Relaxed structures from a DFT study of an ordered monolayer of the alcohol C12H26O (R-OH → RO* + ½ H2, R = dodecyl) on bare Ir(111)

They can include metastable forms, forms that only their symmetry keeps from distorting, and reference structures, such as a clean host or a free molecule. Many lattices were held, and may come from another functional. Learned potentials proposed many of the starting structures, and made any amorphous part.

A slab (12 C, 25 H, 12 Ir and 1 O atoms), relaxed in rev-vdW-DF2 with the first 6 atoms held:
50
Lattice="-4.0664 -2.3477 0 0 -4.6954 0 0 0 42" pbc="T T F"
Ir -2.711 -3.13 1
Ir 0 -3.13 1
Ir -1.355 -0.783 1
Ir -1.355 -3.913 3.213
Ir -2.711 -1.565 3.213
Ir 0 -1.565 3.213
Ir -2.705 -4.681 5.438
Ir -4.047 -2.352 5.442
Ir -1.355 -2.346 5.418
Ir -4.064 -5.47 7.587
Ir -1.365 -5.462 7.619
Ir -2.709 -3.121 7.721
H -1.602 -1.117 9.634
O -2.703 -2.908 9.721
H -0.708 -2.556 10.215
C -1.724 -2.091 10.272
H -3.085 -5.849 11.63
C -2.109 -1.668 11.681
H -0.936 -4.554 11.756
H -2.262 -2.584 12.28
H -0.107 -1.281 12.395
C -1.087 -0.769 12.364
H -2.513 -4.585 13.729
C -1.531 -5.094 13.779
H -0.375 -3.278 13.981
H -1.706 -1.326 14.357
C -0.554 -4.212 14.546
H -3.639 -2.373 14.609
H -2.022 -3.361 15.886
C -1.043 -3.872 15.954
H -3.96 -4.408 16.207
H -1.233 -4.81 16.51
H -3.166 -5.86 16.821
C -0.08 -3.003 16.755
H -1.56 -2.172 18.098
C -0.581 -2.685 18.163
H -3.497 -3.225 18.438
H -0.772 -3.63 18.705
H -2.701 -4.687 19.023
C -3.682 -4.176 18.974
C -0.096 -1.527 20.393
H -1.073 -1.007 20.351
H -3.007 -2.077 20.669
H -0.283 -2.477 20.927
H -2.203 -3.545 21.221
C -3.181 -3.031 21.199
H -0.539 -4.559 22.639
C -3.642 -2.75 22.628
H -3.782 -3.688 23.192
H -2.909 -2.135 23.176

A slab (12 C, 25 H, 12 Ir and 1 O atoms), relaxed in rev-vdW-DF2 with the first 6 atoms held:
50
Lattice="-4.0664 -2.3477 0 0 -4.6954 0 0 0 42" pbc="T T F"
Ir -2.711 -3.13 1
Ir 0 -3.13 1
Ir -1.355 -0.783 1
Ir -1.355 -3.913 3.213
Ir -2.711 -1.565 3.213
Ir 0 -1.565 3.213
Ir -1.353 -2.362 5.386
Ir -2.738 -4.716 5.456
Ir -4.04 -2.365 5.457
Ir -1.357 -0.799 7.562
Ir -2.688 -3.111 7.681
Ir -0.016 -3.115 7.681
O -1.335 -3.274 9.397
H -1.304 -1.237 9.949
C -1.29 -2.255 10.41
H -0.318 -2.366 10.927
H -3.389 -2.11 10.897
C -2.445 -2.423 11.383
H -2.547 -3.5 11.609
H -2.126 -5.266 12.472
C -2.193 -1.655 12.681
H -1.198 -1.941 13.074
H -0.161 -3.893 13.449
C -3.232 -1.907 13.773
H -3.342 -2.999 13.92
H -2.769 -4.857 14.974
C -2.84 -5.956 15.101
H -1.817 -1.593 15.368
H -0.726 -3.534 16.052
C -3.778 -6.271 16.266
H -3.89 -2.675 16.358
H -3.167 -4.604 17.508
C -3.27 -5.704 17.592
H -2.246 -1.39 17.774
H -1.102 -3.294 18.644
C -0.08 -3.694 18.798
H -0.195 -4.794 18.87
H -3.472 -4.405 20.047
C -3.576 -5.506 20.111
H -2.547 -5.896 20.243
H -1.366 -3.106 21.23
C -0.343 -3.517 21.341
H -0.466 -4.618 21.393
C -3.797 -5.361 22.648
H -3.693 -4.26 22.599
H -2.767 -5.754 22.739
H -1.566 -2.99 23.828
C -0.544 -3.4 23.882
H -0.634 -4.496 23.971
H -0.08 -3.026 24.808

A slab (12 C, 25 H, 12 Ir and 1 O atoms), relaxed in rev-vdW-DF2 with the first 6 atoms held:
50
Lattice="-4.0664 -2.3477 0 0 -4.6954 0 0 0 42" pbc="T T F"
Ir -2.711 -3.13 1
Ir 0 -3.13 1
Ir -1.355 -0.783 1
Ir -1.355 -3.913 3.213
Ir -2.711 -1.565 3.213
Ir 0 -1.565 3.213
Ir -4.063 -7.03 5.436
Ir -2.715 -4.7 5.427
Ir -1.338 -2.357 5.436
Ir -2.713 -3.138 7.6
Ir -1.357 -0.788 7.6
Ir -4.058 -5.48 7.726
O -0.095 -3.205 9.701
H -2.168 -5.406 10.318
H -3.083 -3.87 10.312
C -3.173 -4.964 10.527
C -3.618 -5.222 11.962
H -3.744 -6.315 12.08
H -0.559 -2.433 12.086
H -1.679 -5.136 12.94
H -2.558 -3.599 12.947
C -2.688 -4.694 13.052
C -3.246 -5.019 14.439
H -3.386 -6.116 14.52
H -0.195 -2.235 14.527
H -1.382 -4.982 15.549
H -2.25 -3.44 15.546
C -2.395 -4.537 15.613
H -3.176 -5.988 17.014
C -3.026 -4.89 16.961
H -4.043 -4.449 17.01
H -1.205 -4.873 18.136
H -2.077 -3.334 18.134
C -2.221 -4.433 18.177
H -3.027 -5.909 19.538
C -2.887 -4.81 19.501
H -3.908 -4.378 19.531
H -1.09 -4.788 20.712
C -2.112 -4.357 20.738
H -1.975 -3.258 20.706
H -2.935 -5.846 22.078
C -2.794 -4.746 22.05
H -3.814 -4.313 22.075
H -1.004 -4.729 23.264
C -2.025 -4.302 23.295
H -1.892 -3.204 23.268
C -2.712 -4.705 24.601
H -2.838 -5.8 24.662
H -3.717 -4.254 24.676
H -2.133 -4.384 25.481

A slab (24 C, 50 H, 28 Ir and 2 O atoms), relaxed in rev-vdW-DF2 with the first 14 atoms held:
104
Lattice="-9.4882 -2.3477 0 0 -4.6954 0 0 0 42" pbc="T T F"
Ir -6.777 -5.478 1
Ir -4.066 -5.478 1
Ir -8.133 -3.13 1
Ir -5.422 -3.13 1
Ir -2.711 -3.13 1
Ir 0 -3.13 1
Ir -1.355 -0.783 1
Ir -8.133 -6.261 3.213
Ir -6.777 -3.913 3.213
Ir -4.066 -3.913 3.213
Ir -1.355 -3.913 3.213
Ir -5.422 -1.565 3.213
Ir -2.711 -1.565 3.213
Ir 0 -1.565 3.213
Ir -9.487 -7.04 5.398
Ir -5.411 -4.696 5.417
Ir -2.728 -4.704 5.439
Ir -1.333 -2.362 5.441
Ir -6.778 -2.338 5.419
Ir -4.061 -2.335 5.438
Ir -8.132 -4.664 5.453
Ir -6.755 -5.447 7.572
Ir -5.427 -3.117 7.616
Ir -2.698 -3.123 7.603
Ir -1.377 -0.814 7.586
Ir -4.068 -5.455 7.726
Ir -0.017 -3.159 7.68
Ir -8.147 -3.116 7.675
O -8.683 -6.566 9.373
O -4.08 -5.362 9.729
H -5.191 -3.565 9.688
H -0.904 -0.634 9.905
C -4.719 -4.319 10.413
C -0.073 -0.055 10.384
H -2.979 -3.093 10.658
H -8.274 -4.078 10.771
H -0.529 -3.883 10.898
H -5.583 -4.73 10.984
C -3.755 -3.551 11.305
C -8.775 -3.274 11.346
H -6.984 -2.067 11.514
H -4.307 -2.708 11.762
H -2.532 -5.229 11.913
H -0.016 -1.421 12.017
C -7.766 -2.479 12.18
C -3.111 -4.416 12.389
H -8.282 -6.301 12.626
H -1.45 -3.072 12.732
H -6.54 -4.134 12.869
H -3.904 -4.916 12.98
C -2.217 -3.606 13.328
C -7.121 -3.297 13.3
H -5.448 -1.954 13.601
H -2.819 -2.813 13.813
H -7.917 -3.767 13.912
H -0.924 -0.546 13.92
C -6.222 -2.46 14.211
C -1.525 -4.446 14.402
H -6.823 -6.345 14.667
H -9.346 -5.453 14.722
H -4.92 -4.065 14.862
H -2.291 -4.973 15.005
C -0.628 -3.624 15.328
C -5.544 -3.271 15.316
H -3.925 -1.876 15.654
H -1.227 -2.824 15.805
H -6.317 -3.798 15.91
H -8.826 -2.909 15.932
C -4.685 -2.42 16.25
C -9.43 -6.807 16.409
H -5.316 -1.638 16.717
H -7.766 -5.465 16.751
H -3.354 -4.01 16.877
H -0.714 -0.288 17.007
C -8.541 -5.989 17.346
C -3.985 -3.228 17.343
H -2.357 -1.845 17.671
H -9.145 -5.193 17.822
H -4.745 -3.77 17.939
H -7.258 -2.93 17.95
C -3.126 -2.371 18.272
C -7.866 -2.138 18.428
H -3.752 -1.575 18.721
H -6.199 -5.505 18.806
H -1.838 -3.981 18.934
H -8.645 -2.668 19.011
C -6.988 -6.027 19.384
C -2.439 -3.166 19.382
H -0.773 -1.821 19.647
H -7.593 -5.229 19.857
H -3.208 -3.664 20.006
H -5.733 -2.983 19.991
C -1.542 -2.309 20.276
C -6.335 -2.189 20.469
H -2.14 -1.488 20.714
H -4.654 -5.555 20.885
H -0.251 -3.923 20.981
H -7.126 -2.712 21.04
C -0.864 -3.103 21.392
C -5.459 -1.384 21.428
H -6.05 -5.315 21.96
H -0.206 -2.463 22.002
H -1.611 -3.553 22.066
H -4.986 -2.03 22.185

A slab (24 C, 50 H, 28 Ir and 2 O atoms), relaxed in rev-vdW-DF2 with the first 14 atoms held:
104
Lattice="-9.4882 -2.3477 0 0 -4.6954 0 0 0 42" pbc="T T F"
Ir -6.777 -5.478 1
Ir -4.066 -5.478 1
Ir -8.133 -3.13 1
Ir -5.422 -3.13 1
Ir -2.711 -3.13 1
Ir 0 -3.13 1
Ir -1.355 -0.783 1
Ir -8.133 -6.261 3.213
Ir -6.777 -3.913 3.213
Ir -4.066 -3.913 3.213
Ir -1.355 -3.913 3.213
Ir -5.422 -1.565 3.213
Ir -2.711 -1.565 3.213
Ir 0 -1.565 3.213
Ir -8.131 -4.697 5.403
Ir -5.416 -4.684 5.436
Ir -2.702 -4.7 5.426
Ir -6.757 -2.355 5.447
Ir -4.075 -2.351 5.424
Ir -1.358 -2.338 5.435
Ir -0.02 -0.01 5.433
Ir -9.478 -5.474 7.596
Ir -6.794 -5.475 7.619
Ir -4.059 -5.493 7.594
Ir -8.144 -3.136 7.594
Ir -2.721 -3.134 7.603
Ir -5.438 -3.149 7.726
Ir -1.351 -0.777 7.722
H -6.763 -4.925 9.679
O -5.432 -3.279 9.723
O -1.176 -0.763 9.702
H -2.514 -3.851 9.954
C -6.265 -4.186 10.4
C -1.934 -4.609 10.544
H -8.001 -2.906 10.498
H -3.645 -1.209 10.761
H -5.646 -4.833 11.051
H -1.223 -4.031 11.175
C -7.345 -3.466 11.196
H -8.889 -4.963 11.442
C -2.874 -0.745 11.41
H -6.832 -2.711 11.824
H -2.289 -1.581 11.839
C -8.176 -4.401 12.076
H -4.108 -3.796 12.104
H -7.515 -5.153 12.549
C -3.521 -4.631 12.533
H -0.096 -0.535 12.712
H -5.14 -1.349 12.816
H -2.731 -4.157 13.147
C -8.927 -3.644 13.173
C -4.406 -5.492 13.437
H -1.021 -2.737 13.503
H -8.192 -3.078 13.781
H -3.784 -1.576 13.919
H -5.784 -3.928 14.024
C -0.263 -2.19 14.098
H -9.098 -5.315 14.542
C -5.149 -4.695 14.508
H -6.748 -6.125 14.808
H -1.599 -0.623 14.767
H -4.416 -4.135 15.123
C -0.96 -1.409 15.214
C -6.008 -5.571 15.421
H -2.561 -2.826 15.547
H -0.197 -0.87 15.811
H -5.37 -1.649 15.893
H -7.378 -4.011 16.037
C -1.806 -2.278 16.145
C -6.737 -4.782 16.508
H -1.168 -3.056 16.609
H -8.347 -6.193 16.835
H -3.142 -5.389 16.769
H -5.994 -4.226 17.114
C -2.513 -1.475 17.238
C -7.586 -5.654 17.434
H -4.141 -2.861 17.567
H -1.756 -0.931 17.839
H -6.948 -1.743 17.887
H -8.913 -4.073 18.085
C -3.377 -2.329 18.167
C -8.278 -4.858 18.54
H -2.752 -3.119 18.628
H -4.673 -5.411 18.803
H -0.415 -3.895 18.893
H -7.512 -4.318 19.132
C -4.068 -1.52 19.266
C -9.126 -5.714 19.481
H -5.738 -2.855 19.567
H -8.496 -6.506 19.93
H -3.3 -1.007 19.879
H -0.922 -1.758 20.136
C -4.958 -2.364 20.179
H -4.359 -3.182 20.62
C -0.308 -2.556 20.592
H -6.233 -5.431 20.882
H -1.979 -3.909 20.953
H -9.016 -4.386 21.182
C -5.615 -1.551 21.295
C -1.176 -3.407 21.519
H -4.854 -5.787 21.949
H -6.264 -2.178 21.927
H -0.579 -4.192 22.012
H -1.65 -2.799 22.305

A slab (24 C, 50 H, 28 Ir and 2 O atoms), relaxed in rev-vdW-DF2 with the first 14 atoms held:
104
Lattice="-9.4882 -2.3477 0 0 -4.6954 0 0 0 42" pbc="T T F"
Ir -6.777 -5.478 1
Ir -4.066 -5.478 1
Ir -8.133 -3.13 1
Ir -5.422 -3.13 1
Ir -2.711 -3.13 1
Ir 0 -3.13 1
Ir -1.355 -0.783 1
Ir -8.133 -6.261 3.213
Ir -6.777 -3.913 3.213
Ir -4.066 -3.913 3.213
Ir -1.355 -3.913 3.213
Ir -5.422 -1.565 3.213
Ir -2.711 -1.565 3.213
Ir 0 -1.565 3.213
Ir -8.145 -4.696 5.43
Ir -5.428 -4.692 5.402
Ir -2.708 -4.699 5.41
Ir -4.091 -2.361 5.45
Ir -1.349 -2.356 5.425
Ir -6.777 -2.321 5.445
Ir -9.471 -2.346 5.475
Ir -6.768 -5.499 7.619
Ir -4.033 -5.491 7.616
Ir -8.165 -3.124 7.623
Ir -5.372 -3.118 7.643
Ir -2.724 -3.144 7.622
Ir -1.379 -0.784 7.603
Ir -0.027 -3.14 7.707
O -6.784 -3.933 9.142
O -0.041 -3.324 9.71
H -2.062 -2.796 9.845
H -5.529 -5.777 10.493
C -1.115 -2.804 10.459
C -6.807 -4.061 10.585
H -0.916 -1.736 10.71
H -7.751 -4.584 10.823
H -4.673 -4.267 10.853
H -6.838 -3.034 10.994
C -5.597 -4.836 11.076
H -1.831 -4.606 11.373
C -1.372 -3.653 11.699
H -8.868 -6.797 11.87
H -2.125 -3.132 12.321
C -0.122 -3.955 12.524
H -4.474 -2.245 12.461
C -5.694 -5.158 12.57
H -6.648 -5.685 12.767
H -3.579 -5.487 12.923
H -9.146 -5.355 12.864
C -4.536 -1.326 13.077
H -5.737 -4.22 13.158
H -0.939 -1.065 13.381
C -0.42 -0.149 13.729
H -7.951 -3.411 13.835
H -1.131 -4.332 14.404
H -3.498 -3.515 14.471
C -8.66 -2.896 14.514
C -4.685 -1.707 14.552
H -5.654 -2.224 14.698
H -8.137 -6.68 14.864
H -2.588 -2.077 14.954
C -3.559 -2.594 15.083
H -4.741 -5.48 15.163
H -0.005 -2.357 15.356
C -8.963 -3.799 15.709
H -7.014 -4.735 15.813
H -0.179 -0.934 16.389
H -2.548 -4.781 16.489
C -7.718 -4.213 16.491
C -3.742 -2.976 16.554
H -4.714 -3.492 16.679
H -7.187 -3.306 16.84
H -1.653 -3.34 16.995
C -2.624 -3.863 17.104
H -3.808 -2.053 17.164
H -8.564 -6.015 17.341
C -8.029 -5.109 17.689
H -6.086 -6.054 17.796
H -8.732 -4.585 18.366
C -6.785 -5.524 18.473
H -1.611 -1.344 18.531
C -2.829 -4.249 18.57
H -3.795 -4.779 18.677
H -6.249 -4.617 18.812
H -0.744 -4.584 19.04
C -1.709 -0.423 19.14
H -2.918 -3.329 19.18
H -7.637 -2.618 19.344
C -7.091 -6.411 19.68
H -5.162 -2.682 19.765
H -7.78 -5.877 20.364
C -5.84 -2.139 20.45
H -0.621 -2.557 20.601
C -1.925 -0.807 20.605
H -2.871 -1.374 20.696
H -5.289 -5.931 20.771
H -2.062 -4.583 21.205
H -9.317 -3.409 21.151
C -0.773 -1.63 21.18
H -6.709 -3.915 21.375
C -6.152 -3.009 21.668
H -5.234 -3.333 22.184
H -0.959 -1.916 22.227
H -6.771 -2.462 22.397

A slab (12 C, 25 H, 16 Ir and 1 O atoms), relaxed in rev-vdW-DF2 with the first 8 atoms held:
54
Lattice="2.7109 4.6954 0 -2.7109 4.6954 0 0 0 42" pbc="T T F"
Ir 0 1.565 1
Ir -1.355 3.913 1
Ir 1.355 3.913 1
Ir 0 6.261 1
Ir 0 3.13 3.213
Ir -1.355 5.478 3.213
Ir 1.356 5.478 3.213
Ir 0 7.826 3.213
Ir 1.355 2.354 5.432
Ir 0.002 4.693 5.429
Ir 2.694 4.688 5.442
Ir 1.352 7.046 5.417
Ir 0.008 1.581 7.597
Ir -1.363 3.906 7.608
Ir 0.005 6.271 7.615
Ir 1.352 3.932 7.716
O 1.329 4.023 9.726
H 0.389 5.904 9.684
H -1.371 4.082 9.94
C 0.546 4.99 10.367
C -0.823 4.508 10.821
H -1.418 5.39 11.128
H 1.13 5.381 11.227
H -0.272 2.559 11.568
H -0.088 7.451 11.694
C -0.77 3.475 11.942
C 0.56 7.834 12.505
H -0.126 3.858 12.757
H 0.075 8.77 12.849
H 1.105 5.908 13.338
H -1.415 6.107 13.437
C 0.608 6.843 13.667
C -0.767 6.505 14.241
H -1.46 2.555 14.471
H 1.454 2.742 14.588
H -0.224 4.571 15.045
H -0.027 0.077 15.191
C -0.709 5.504 15.395
C -2.078 5.17 15.986
H -0.052 5.901 16.192
H 0.15 1.407 16.339
H -1.528 3.236 16.786
H 1.386 3.432 16.96
C -2.008 4.17 17.14
C 2.051 3.838 17.747
H -1.343 4.568 17.93
H 1.569 4.772 18.097
H -0.104 6.608 18.559
H 0.08 2.108 18.745
C -0.584 7.542 18.909
C 0.757 2.527 19.507
H 0.081 7.949 19.692
H 0.279 3.438 19.906
H 0.83 1.799 20.33

A slab (12 C, 25 H, 16 Ir and 1 O atoms), relaxed in rev-vdW-DF2 with the first 8 atoms held:
54
Lattice="-5.4218 0 0 0 -4.6954 0 0 0 42" pbc="T T F"
Ir -2.711 -3.13 1
Ir 0 -3.13 1
Ir -4.066 -0.783 1
Ir -1.355 -0.783 1
Ir -4.066 -3.913 3.213
Ir -1.355 -3.913 3.213
Ir -2.711 -1.565 3.213
Ir 0 -1.565 3.213
Ir -4.063 -2.351 5.408
Ir -1.353 -2.337 5.431
Ir -2.693 -0.006 5.442
Ir -0.009 -0.004 5.431
Ir -5.406 -3.114 7.6
Ir -2.726 -3.11 7.605
Ir -4.058 -0.784 7.601
Ir -1.342 -0.758 7.707
O -1.133 -0.814 9.695
H -0.413 -3.552 9.94
H -2.796 -3.154 9.906
C -1.052 -4.325 10.459
C -2.416 -3.734 10.793
H -3.132 -4.568 10.931
H -0.515 -4.594 11.394
H -4.27 -1.799 11.61
H -1.747 -1.955 11.817
C -2.398 -2.824 12.016
C -3.789 -2.352 12.443
H -4.431 -3.236 12.628
H -1.934 -3.373 12.861
H -0.24 -0.504 13.42
H -3.135 -0.585 13.514
C -3.751 -1.486 13.703
C -5.129 -1.065 14.213
H -0.321 -1.967 14.404
H -3.224 -2.042 14.504
H -1.547 -3.906 15.187
H -4.448 -4.009 15.289
C -5.071 -0.21 15.479
C -1.025 -4.472 15.985
H -1.648 -0.673 16.172
H -4.547 -0.775 16.276
H -2.849 -2.592 16.959
H -0.334 -2.729 17.067
C -0.966 -3.62 17.253
C -2.34 -3.175 17.753
H -2.975 -4.065 17.924
H -0.452 -4.189 18.052
H -4.193 -1.322 18.745
H -1.65 -1.45 18.861
C -2.284 -2.34 19.034
C -3.666 -1.904 19.521
H -1.778 -2.923 19.826
H -4.297 -2.776 19.76
H -3.603 -1.276 20.424

A slab (12 C, 25 H, 16 Ir and 1 O atoms), relaxed in rev-vdW-DF2 with the first 8 atoms held:
54
Lattice="2.7109 4.6954 0 -2.7109 4.6954 0 0 0 42" pbc="T T F"
Ir 0 1.565 1
Ir -1.355 3.913 1
Ir 1.355 3.913 1
Ir 0 6.261 1
Ir 0 3.13 3.213
Ir -1.355 5.478 3.213
Ir 1.356 5.478 3.213
Ir 0 7.826 3.213
Ir -1.358 2.354 5.412
Ir 1.351 2.35 5.414
Ir -0.007 4.699 5.412
Ir 2.679 4.712 5.492
Ir -1.371 3.925 7.593
Ir 0.053 6.233 7.592
Ir 0.034 1.577 7.683
Ir 1.364 3.882 7.689
O 0.579 2.75 9.429
H -0.234 6.616 9.815
H -1.972 4.899 10.287
C -1.189 6.89 10.353
C -1.72 5.656 11.057
H -0.927 7.697 11.066
H 0.254 4.884 11.462
H 0.052 1.208 11.588
H -1.32 3.028 11.957
C -0.679 5.089 12.024
C -1.139 3.808 12.721
H -0.423 5.85 12.787
H -2.113 3.989 13.22
H 0.838 3.106 13.255
H 1.929 5.924 13.731
C -0.134 3.295 13.753
C -0.586 2.026 14.474
H 0.062 4.089 14.5
H -1.312 6.044 15.006
H 1.155 6.91 14.976
C 0.425 1.524 15.505
H -0.179 8.835 15.475
C -0.013 0.246 16.221
H 0.61 2.318 16.253
H 1.715 5.113 16.703
H -0.735 4.309 16.791
H 0.422 7.07 17.233
C -1.722 4.464 17.271
H -1.571 5.262 18.022
C 0.568 7.873 17.981
H -0.419 8.023 18.46
H -0.152 2.564 18.555
C -1.138 2.711 19.035
H 1.001 5.301 19.012
C 1.142 6.119 19.736
H -0.995 3.513 19.782
H 0.184 6.262 20.264
H 1.887 5.787 20.477
